## SnZrSeS3 (No. 31), 300 K
r2SCAN+rVV10 results
median heat-carrier MFP: 36 nm
median velocity of the phonons responsible for heat conduction: 2.7 km s⁻¹
median phonon lifetime (heat-carrying modes): 12 ps

## CsXeF7 (No. 198)
r²SCAN results
powder d_eff: 0.26 pm/V
largest second-harmonic generation d coefficient for all-parallel polarisations: 0.35 pm/V
real part of the refractive index: 1.56
Miller's delta: 0.087 pm/V

## CdHg2MgS4 (No. 121)
r2SCAN+rVV10 and r2SCAN results
elastic stiffness constant C11: 74.0 GPa
elastic stiffness constant C12: 57.2 GPa
elastic stiffness constant C13: 56.2 GPa
elastic stiffness constant C33: 70.7 GPa
elastic stiffness constant C44: 22.5 GPa
elastic stiffness constant C66: 23.9 GPa

## AuBiO2 (No. 11), 300 K
r2SCAN+rVV10 results
κ_L along a in a single 100 nm grain: 3.9 W m⁻¹ K⁻¹
lattice thermal conductivity along the b axis within a single 100 nm grain: 4.0 W m⁻¹ K⁻¹
κ_L along c in a single 100 nm grain: 2.5 W m⁻¹ K⁻¹